Simulation summary

unsupported 12-cation-layer (101) slab cleaved from ferroelectric o-ZrO2 (Pca21), c as the polar axis, 1×2 slab, 1 O²⁻ removed from the negative side and placed on the positive side in each 74 Å² cell by r2SCAN+rVV10 (remark: not checked against measurements) => mean bond length of O bound to 2 cations (at the polarization's positive face) 2.01 Å, mean Bader charge of O bound to 2 cations (at the polarization's positive face) -1.26 e, mean bond length of O bound to 3 cations (at the polarization's positive face) 2.14 Å, mean Bader charge of O bound to 3 cations (at the polarization's positive face) -1.33 e
unsupported 8-cation-layer (101) slab cleaved from ferroelectric o-HfO2 (Pca21), polar axis [001], (1×2) surface cell of 73 Å² with 1 × (OH⁻ adsorbed on the P+ surface, H⁺ on the P− surface) by r2SCAN+rVV10 (remark: not checked against measurements) => mean bond length of O bound to 2 cations (at the polarization's negative face) 1.98 Å, mean Bader charge of O bound to 2 cations (at the polarization's negative face) -1.24 e, mean bond length of O bound to 3 cations (at the polarization's negative face) 2.12 Å, mean Bader charge of O bound to 3 cations (at the polarization's negative face) -1.31 e, mean bond length of OH bound to 2 cations (at the polarization's negative face) 2.22 Å, mean Bader charge of OH bound to 2 cations (at the polarization's negative face) -0.70 e
unsupported 2-cation-layer (001) slab cleaved from ferroelectric o-Hf0.5Zr0.5O2 (Pca21), c as the polar axis, Hf layers alternating with Zr layers, 26 Å² surface cell with 1 H⁺ bound to the negative side and 1 OH⁻ to the positive side by r2SCAN+rVV10 (remark: not checked against measurements; it may have no barrier to the lower form; only metastable) => mean bond length of O bound to 2 cations (at the polarization's positive face) 1.98 Å, mean Bader charge of O bound to 2 cations (at the polarization's positive face) -1.27 e, mean bond length of O bound to 4 cations (at the polarization's positive face) 2.17 Å, mean Bader charge of O bound to 4 cations (at the polarization's positive face) -1.35 e, mean bond length of OH bound to 2 cations (at the polarization's positive face) 2.25 Å, mean Bader charge of OH bound to 2 cations (at the polarization's positive face) -0.70 e
free-standing (001)-oriented anatase TiO2 film (I41/amd, 6 cation layers thick), pristine surfaces, ε_biaxial = -2% by r2SCAN+rVV10 (remark: not checked against measurements) => mean bond length of O bound to 2 cations (at the surface) 1.94 Å, mean Bader charge of O bound to 2 cations (at the surface) -1.11 e, mean bond length of O bound to 3 cations (at the surface) 1.93 Å, mean Bader charge of O bound to 3 cations (at the surface) -1.19 e